DFT results

Crystal, Symmetry, Method, Theoretical band gap [eV]
tetragonal Ni4Cu5, #139, HISS, 0.00